| Compound | Symmetry | Theory | Result |
|---|---|---|---|
| La2Rh3CuSn4 | P-4m2 | r2SCAN | lanthanum 5d density of states at the Fermi energy per eV per lanthanum atom 0.85; lanthanum 4f density of states at the Fermi energy per eV per lanthanum atom 0.10; rhodium 4d density of states at the Fermi energy per eV per rhodium atom 0.65; copper 3d density of states at the Fermi energy per eV per copper atom 0.14; tin 5s density of states at the Fermi energy per eV per tin atom 0.049; tin 5p density of states at the Fermi energy per eV per tin atom 0.50 |
| RhCrTi$_{2}$ | P4/mmm | r2SCAN | titanium 3d density of states at the Fermi energy per eV per titanium atom 0.49; chromium 3d density of states at the Fermi energy per eV per chromium atom 0.73; rhodium 4d density of states at the Fermi energy per eV per rhodium atom 0.19 |
| LaEu2SnN | P4/mmm | r²SCAN+rVV10 | nitrogen 2p density of states at the Fermi energy per eV per nitrogen atom 0.10 |
| IrNiVNb | Pmmm | r2SCAN | niobium 4d density of states at the Fermi energy per eV per niobium atom 0.70; vanadium 3d density of states at the Fermi energy per eV per vanadium atom 1.02; nickel 3d density of states at the Fermi energy per eV per nickel atom 0.40; iridium 5d density of states at the Fermi energy per eV per iridium atom 0.32 |
| Ac2IrBr | R-3m | r²SCAN+rVV10 | actinium 6d density of states at the Fermi energy per eV per actinium atom 0.31; actinium 5f density of states at the Fermi energy per eV per actinium atom 0.049; iridium 5d density of states at the Fermi energy per eV per iridium atom 0.045; bromine 4p density of states at the Fermi energy per eV per bromine atom 0.016 |
| Sn$_{2}$La$_{6}$SbTe$_{3}$ | C2/m | r²SCAN+rVV10 | lanthanum 5d density of states at the Fermi energy per eV per lanthanum atom 0.35; lanthanum 4f density of states at the Fermi energy per eV per lanthanum atom 0.049; tin 5s density of states at the Fermi energy per eV per tin atom 0.001; tin 5p density of states at the Fermi energy per eV per tin atom 0.12; antimony 5s density of states at the Fermi energy per eV per antimony atom 0.001; antimony 5p density of states at the Fermi energy per eV per antimony atom 0.054 |
| Zn$_{7}$Zr | P4/mmm | r2SCAN | zirconium 4d density of states at the Fermi energy per eV per zirconium atom 0.84; zinc 3d density of states at the Fermi energy per eV per zinc atom 0.008 |
| Zn$_{5}$Au$_{3}$Mn | P6$_{3}$/mcm | r2SCAN | manganese 3d density of states at the Fermi energy per eV per manganese atom 0.39; gold 5d density of states at the Fermi energy per eV per gold atom 0.039; zinc 3d density of states at the Fermi energy per eV per zinc atom 0.004 |
| Cu$_{4}$Ti$_{3}$ | I4/mmm | r2SCAN | titanium 3d density of states at the Fermi energy per eV per titanium atom 0.56; copper 3d density of states at the Fermi energy per eV per copper atom 0.042 |
| ordered V$_{3}$Sn$_{0.5}$Ge$_{0.5}$ | Amm2 | r2SCAN | vanadium 3d density of states at the Fermi energy per eV per vanadium atom 0.89; tin 5s density of states at the Fermi energy per eV per tin atom 0.008; tin 5p density of states at the Fermi energy per eV per tin atom 0.12; germanium 4s density of states at the Fermi energy per eV per germanium atom 0.010; germanium 4p density of states at the Fermi energy per eV per germanium atom 0.12 |
| Cu$_{2}$MgY | Amm2 | r2SCAN | yttrium 4d density of states at the Fermi energy per eV per yttrium atom 1.27; copper 3d density of states at the Fermi energy per eV per copper atom 0.11 |
| CuZrP | I4/mmm | r2SCAN | zirconium 4d density of states at the Fermi energy per eV per zirconium atom 0.64; copper 3d density of states at the Fermi energy per eV per copper atom 0.12; phosphorus 3p density of states at the Fermi energy per eV per phosphorus atom 0.20 |
| YbH$_{2}$P$_{2}$O$_{7}$ | C2/c | r2SCAN | ytterbium 5d density of states at the Fermi energy per eV per ytterbium atom 0.00; ytterbium 4f density of states at the Fermi energy per eV per ytterbium atom 0.94; hydrogen 1s density of states at the Fermi energy per eV per hydrogen atom 0.00; phosphorus 3p density of states at the Fermi energy per eV per phosphorus atom 0.001; oxygen 2p density of states at the Fermi energy per eV per oxygen atom 0.001 |
| Zr$_{4}$YbS$_{8}$ | R$\bar{3}$m | r2SCAN | ytterbium 5d density of states at the Fermi energy per eV per ytterbium atom 0.20; ytterbium 4f density of states at the Fermi energy per eV per ytterbium atom 0.82; zirconium 4d density of states at the Fermi energy per eV per zirconium atom 0.75; sulfur 3p density of states at the Fermi energy per eV per sulfur atom 0.097 |
| Ru$_{4}$YSb$_{12}$ | Im$\bar{3}$ | r2SCAN | yttrium 4d density of states at the Fermi energy per eV per yttrium atom 0.21; ruthenium 4d density of states at the Fermi energy per eV per ruthenium atom 0.67; antimony 5s density of states at the Fermi energy per eV per antimony atom 0.013; antimony 5p density of states at the Fermi energy per eV per antimony atom 0.50 |
| Al$_{8}$Pd$_{3}$La$_{3}$ | Immm | r2SCAN | lanthanum 5d density of states at the Fermi energy per eV per lanthanum atom 0.78; lanthanum 4f density of states at the Fermi energy per eV per lanthanum atom 0.050; palladium 4d density of states at the Fermi energy per eV per palladium atom 0.13; aluminum 3p density of states at the Fermi energy per eV per aluminum atom 0.23 |